{"compound": "aqueous [Ga(C2H7NO)(OH)(H2O)3]²⁺", "system": "octahedral, singlet, ligand bound by 1 alcohol OH and 1 amine N, protonated at coordinated alcohol O; ligand, in any protonation state: ethanolamine", "method": "B3LYP-D4/C-PCM with no outer waters", "Ga–N(amine) distance [angstrom]": 2.043, "bond length from Ga to the ligand's alcohol OH [Å]": 2.090, "r(Ga-OH) [angstrom]": 1.851, "distance from Ga to the nearest coordinated water oxygen [angstrom]": 2.063, "d_max(Ga–OH2) [angstrom]": 2.074}
{"compound": "LuAl3", "space_group": "Pm-3m", "system": "Al_i defect, most stable open-site configuration found, dumbbells excluded", "method": "RPBE + dilute-defect thermodynamics", "remark": "not checked against measurements", "apparent activation energy of defect formation at 300 °C in the perfectly stoichiometric compound [eV]": 1.63, "effective formation energy at 300 °C with 0.2 at.% excess Al [eV]": 1.29, "effective formation energy at 300 °C with 0.2 at.% excess Lu [eV]": 2.11}
{"compound": "*NH2 → *NH + *H over Co(0001)", "method": "RPBE//rev-vdW-DF2", "Ea from the adsorbed reactant [eV]": 0.81}
{"compound": "gas-phase dissociative electron attachment e⁻ + C5F10O → i-C3F7⁻ + CF3CO", "system": "parent molecule: perfluoro(3-methyl-2-butanone)", "method": "B2GP-PLYP-D3(BJ)//ωB97X-D3(BJ)", "remark": "not checked against measurements", "thermochemical onset at 0 K [eV]": 0.69}
{"compound": "a-Si3N4 with 4.3 NH2/nm² and 4.3 NH/nm²", "system": "reaction N-H* + Ru(PhEt)(Et-chd) → N-Ru(Et-chd)(PhEt·H)* (Ru(PhEt)(Et-chd) = (1-ethyl-1,4-cyclohexadiene)(ethylbenzene)ruthenium) at a full inhibitor layer of acetic acid (bound by AcOH + NH2* → C2H3O2* + NH3; 4.3 per nm²), lateral cell area: 1.16 nm²", "method": "r2SCAN+rVV10", "remark": "not checked against measurements; crowded by its periodic images; its edge-sharing tetrahedra may be unusually reactive; one patch of a glass that a learned potential made; the slab has a lower form", "activation energy Ea referenced to the adsorbed state [eV]": 3.27}
{"compound": "cubic Sc2O3", "space_group": "Ia-3", "system": "Al on Sc's site, in its lowest form at each charge", "method": "DD-r2SCAN", "remark": "not checked against measurements", "acceptor ionization energy (-/0) [eV]": 6.20, "rate of change with pressure of ET − EV for the (0/-1) level [meV/GPa]": 18, "∂(E_CBM − ε(0/-1))/∂P [meV/GPa]": -10}
{"compound": "Σ83 (119)[1-10] symmetric tilt grain boundary in diamond-cubic Ge", "method": "r2SCAN", "remark": "not checked against measurements", "bulk cleavage energy on the grain boundary planes [J/m2]": 2.89}
{"compound": "conversion of surface-bound IrCl3 and BH2 into surface-bound IrCl2 and BH2Cl on Ir(111)", "method": "r2SCAN+rVV10//rev-vdW-DF2", "remark": "the same calculation in rev-vdW-DF2 missed its lab check; only an estimate, as no saddle converged; further bonds break past the saddle", "E_act vs. separately adsorbed reactants [eV]": 0.63}
{"compound": "amorphous oxide of In and Zn in the atomic ratio 1:3", "system": "O atom (neighbours Zn at 1.96 Å (which has 4 O), Zn at 1.97 Å (4 O), Zn at 2.04 Å (4 O), In at 2.10 Å (6 O)), quenched sample no. 3, free of defects, convolved with a 1 eV broadening function, energies calibrated on the observed peak of ZnO", "method": "LAK with a full core hole on r2SCAN geometries", "remark": "not checked against measurements; a learned potential made the glass", "O K-edge σ_abs at peak 1 of 3 [Mb]": 0.84, "O K-edge XAS peak cross-section (peak 2 of 3) [Mb]": 0.83, "oxygen K-edge X-ray absorption cross section at peak 3 of 3 [Mb]": 0.32}
{"compound": "Ti(N(CH3)2)(NH2)Cp adsorbed on N/Ti-terminated TiN(100)", "method": "rev-vdW-DF2", "net QTAIM charge on the adsorbate [e]": -0.15, "work-function difference between the surface with and without the adsorbate, one adsorbate per 1.34 nm² [eV]": -0.33, "highest-frequency harmonic mode of the adsorbate [cm^-1]": 3433}
{"compound": "Al5W", "space_group": "P6322", "system": "(10-10) face, outer planes as cut: Al3W/Al3W/Al4/AlW at depths of 0.0/1.4/2.8/4.2 Å", "method": "optB88-vdW//rev-vdW-DF2", "remark": "not checked against measurements", "E_surf (at mid-range chemical potentials) [J/m2]": 1.95}
{"compound": "polar orthorhombic (Pca21) Hf0.5Zr0.5O2 with Pb on 9.38% of the cation sites and compensating vacancies on 4.69% of the O sites", "system": "stress-free, one quasi-random Zr15Hf14Pb3O61 cell, uniform polarization reversal with oxygen crossing the cation planes, through Pbcm", "method": "r2SCAN+rVV10", "remark": "not checked against measurements", "ferroelectric switching barrier [meV per formula unit]": 116.5, "relative energy of the reversed state (initial state = 0, dopants not redistributed) [meV per formula unit]": 2.1, "Ps along c (ΔP/2) [μC/cm2]": 61.8}
{"compound": "4H-SiC (P63mc) with In on 2.78% of the C sites (1.3×10²¹ cm⁻³)", "system": "periodic array of neutral dopants, site beside 4 Si (hexagonal), at the undoped r2SCAN lattice, site symmetry 3m, no spin-orbit coupling", "method": "r2SCAN", "remark": "not checked against measurements; another form is close in energy, and other methods may prefer it", "energy shift of the lowest minority-spin split CBM level relative to the undoped host [eV]": -0.003, "spectral weight of the lowest minority-spin CBM-derived level [%]": 77, "dopant-induced shift ΔE of the second-lowest sublevel of the minority-spin conduction-band edge [eV]": 0.172, "spectral weight of the second-lowest CBM-derived level (minority spin) [%]": 10}
{"compound": "HCN adsorbed on the W(110) surface", "method": "RPBE//rev-vdW-DF2", "remark": "the same calculation in rev-vdW-DF2 missed its lab check", "E_ads (negative if bound) [eV]": -2.87, "ΔEf (vs. CH4(g), NH3(g), H2(g)) [eV]": 0.33}
{"compound": "elementary step cyclo[CCHCHCHCHCH]* + O* -> cyclo[CCCHCHCHCH]* + OH* on the Mo(110) surface", "method": "harmonic transition-state theory on r2SCAN+rVV10//rev-vdW-DF2", "remark": "the same calculation in rev-vdW-DF2 missed its lab check on barriers", "base-10 logarithm of the per-site forward rate constant in s⁻¹ at 200 °C and unit coverages": -3.2, "base-10 logarithm of the per-site forward rate constant in s⁻¹ at 300 °C and unit coverages": -0.2, "base-10 logarithm of the per-site forward rate constant in s⁻¹ at 400 °C and unit coverages": 1.9, "log10 of the site-normalized backward rate constant in s⁻¹ at unit coverages, 300 °C": 5.9}
{"compound": "splitting of a free GeHF2 molecule into neutral GeF2 and H fragments", "method": "PBE0-D3(BJ)//ωB97X-D3(BJ)", "remark": "not checked against measurements", "D_0 [eV]": 1.03}
{"compound": "hydrogen transfer from adsorbed BHN(C(CH3)(NCH3))(CH3) to the Ru(0001) surface leaving adsorbed BN(C(CH3)(NCH3))(CH3)", "method": "harmonic transition-state theory on optB88-vdW//rev-vdW-DF2", "remark": "the same calculation in rev-vdW-DF2 missed its lab check on barriers", "log10 of the forward rate constant in s⁻¹ at 200 °C": 11.5, "log10 of the forward rate constant in s⁻¹ at 300 °C": 11.8, "log10 of the forward rate constant in s⁻¹ at 400 °C": 12.1, "log10 of the site-normalized backward rate constant in s⁻¹ at unit coverages, 300 °C": 9.7}
{"compound": "Pb3Zr5", "space_group": "P63/mcm", "system": "r2SCAN lattice parameters and atomic positions", "method": "LAK + Boltzmann transport with a constant relaxation time", "remark": "the same calculation in r2SCAN missed its lab check on Hall coefficients for a constant mean free path; a component's sign depends on the scattering that is assumed", "low-field ordinary Hall constant at 295 K for a field applied along the a direction (positive if hole-like) [×10⁻¹⁰ m³/C]": 0.445, "low-field ordinary RH (295 K, H ∥ c) [×10⁻¹⁰ m³/C]": 13.3, "ordinary RH at 295 K (low-field limit, directional average, negative if electron-like) [×10⁻¹⁰ m³/C]": 4.73}
{"compound": "gas-phase dissociative electron attachment e⁻ + Mo(cod)(CO)2 → Mo(cod)(CO)⁻ + CO", "system": "cod: 1,5-cyclooctadiene", "method": "PBE0-D3(BJ)//ωB97X-D3(BJ)", "remark": "not checked against measurements", "thermochemical onset at 0 K [eV]": 1.16}
{"compound": "amorphous Al2O3 surface bearing 7.2 OH groups per nm²", "system": "PH3 adsorbed, lateral cell area: 1.11 nm²", "method": "transition-state theory on optB88-vdW//r2SCAN+rVV10", "remark": "not checked against measurements; includes a surface proton's move; one patch of a glass that a learned potential made; the slab has a lower form", "Ea(molecular desorption, 250 °C) in the Arrhenius rate law [eV]": 0.38, "base-10 logarithm of the rate constant for desorption of the intact molecule in s⁻¹ at 150 °C": 10.2, "base-10 logarithm of the rate constant for desorption of the intact molecule in s⁻¹ at 250 °C": 11.0, "base-10 logarithm of the rate constant for desorption of the intact molecule in s⁻¹ at 350 °C": 11.6, "base-10 logarithm of the rate constant for desorption of the intact molecule in s⁻¹ at 450 °C": 12.0}
{"compound": "AlNi", "space_group": "Pm-3m", "system": "step along [011] on the Al-terminated (100) surface, unreconstructed, one layer high, from the vicinal (6 -1 1) surface with terraces 12.2 Å wide, third lowest-energy edge termination in PBEsol at midway chemical potentials, whose least coordinated atom is Al with 4 neighbours, with 1 more Al atom per period than the crystal and its terraces would have", "method": "r2SCAN+rVV10 on rescaled PBEsol geometries", "remark": "this method missed its lab check; run without spin, though a magnetic state lies lower", "step formation energy per period at chemical potentials midway between the elemental limits [meV]": 1328, "step formation energy β per unit length (chemical potentials halfway between the elemental limits) [meV/Å]": 328.8, "step formation energy per period in the Ni-rich limit (μ_Ni of pure Ni) [meV]": 2017, "step formation energy per period in the Al-rich limit (μ_Al of pure Al) [meV]": 639}
{"compound": "low-density amorphous InGaZnO4 (5.24 g/cm³)", "system": "O atom (bonded to 1 In and 3 Zn; to 2 In and 2 Zn without the defect; 2.95 Å from the defect) at interstitial H (charge -1; as H on metal; nearest metals Zn at 1.7 Å, Zn at 1.8 Å, Ga at 3.3 Å, In at 3.5 Å and In at 3.6 Å)", "method": "r2SCAN", "remark": "not checked against measurements; a learned potential made the glass; usually not the lowest form at this charge; includes a lasting rearrangement of the glass; without the cell's charged background, about 0.2 eV higher per unit of positive charge; with the core hole its sign may differ", "initial-state O 1s binding energy relative to the average for oxygen in the defect-free film [eV]": -0.14, "initial-state O 1s core-level binding energy shift relative to the same atom in the defect-free structure [eV]": 0.18}
{"compound": "additional indium atom in the amorphous Ta2N matrix", "system": "relaxation started from the biggest holes in the network, averaged over sites", "method": "RPBE on r2SCAN geometries", "remark": "not checked against measurements; a learned potential made the glass", "E_sol vs. bulk In [eV]": 1.55}
{"compound": "a 2-atom Al cluster on graphene", "system": "lowest form found, unreacted with the surface", "method": "rev-vdW-DF2", "remark": "the same calculation in r2SCAN+rVV10 missed its lab check", "Eb/n relative to isolated adatoms (positive = attractive) [eV]": 0.05, "E_(N−1) + E1 − EN (adsorbed clusters and isolated adatom) [eV]": 0.10, "energy per atom relative to the bulk metal [eV]": 2.19, "cluster binding energy per atom with respect to atoms in vacuum (> 0 if bound) [eV]": 1.16}
{"compound": "splitting of chemisorbed CH3C(CH2)N into adsorbed CH2C(CH2)N and a hydrogen adatom on Al-terminated θ-CuAl2(001)", "method": "r2SCAN+rVV10//rev-vdW-DF2", "remark": "not checked against measurements; the surface itself rearranges", "reaction energy relative to isolated adsorbed species, without coadsorbate interactions [eV]": -0.02}
{"compound": "Al2O3 on Si(001)", "system": "O atom (bonded to 1 Si at 1.61 Å and 1 Al at 1.74 Å with an angle of 168°; 3.3 Å from the defect's centre; 1.2 Å into the amorphous Al2O3 from the interface) at a Si dangling bond (backed by three Si) (charge 0; spin moment 1 μB; 0.6 Å into the Si from the interface) in a stack", "method": "PBEsol ΔSCF on HSE06 geometries", "remark": "atoms' shifts narrowly missed their lab check; one small model of the interface; the mean of any spin-split line", "EB(O 1s, with defect) − EB(O 1s, same atom without defect) [eV]": -0.04}
{"compound": "amorphous oxide of In and Ga in the atomic ratio 1:5", "system": "O atom (neighbours Ga at 1.81 Å (which has 3 O), Ga at 1.89 Å (4 O), In at 2.12 Å (6 O); 3.2 Å from the defect) at an O vacancy (charge +1; the missing O was bonded to 3 Ga; nearest metals Ga at 1.8 Å, Ga at 2.2 Å, Ga at 2.4 Å, Ga at 3.4 Å and Ga at 3.5 Å)", "method": "HSE06 on r2SCAN geometries", "remark": "a learned potential made the glass; this form is never the stable one in HSE06", "s-like net spin within the atom's PAW radius [electrons]": 0.006, "atomic p spin population (PAW sphere) [electrons]": 0.071}
{"compound": "dissociative (e,2e) reaction of gas-phase CF3CF2CHF2 leading to neutral CHF2CFCF3 and the F⁺ ion", "system": "parent molecule: 1,1,1,2,2,3,3-heptafluoropropane", "method": "ωB97M-V//ωB97X-D3(BJ)", "thermochemical onset at 0 K [eV]": 22.41}
{"compound": "initially bare monoclinic HfO2 (-111) surface at a HBr coverage of 0.8 nm⁻²", "system": "lateral cell area of 1.31 nm²", "method": "r2SCAN+rVV10", "valence band maximum of the slab relative to vacuum [eV]": -6.89, "E_CBM − E_vac of the slab [eV]": -2.52}
{"compound": "Si2ON2", "space_group": "Cmc21", "system": "Nb on Si's site, with the pure elements as reservoirs", "method": "HSE06", "remark": "a hybrid suits this metal reservoir poorly; not checked against measurements", "defect formation energy at the valence band maximum (q = -3) [eV]": 19.61}
{"compound": "Sc-doped layered hexagonal GaN (25% of cation sites, layers held flat)", "system": "epitaxial constraint: wurtzite-phase (0001), biaxial strain -3%, single quasirandom configuration, Ga36Sc12N48", "method": "LDA", "remark": "not checked against measurements", "a lattice parameter [angstrom]": 3.142, "lattice parameter c [angstrom]": 5.449}
{"compound": "TaNCl3* + HCl* formation from Ta(HCl)NCl3* on the (10-11) plane of ε-TaN with a terminating N layer", "method": "rev-vdW-DF2", "remark": "this method missed its lab check; the barrier may be far too high, as the path may not begin at the reactant's lowest pose; no saddle, as the path falls straight to the products; a reactant or product has no intact minimum; further bonds break past the saddle", "ΔE_max of the proposed path vs. adsorbed reactant [eV]": 0.60}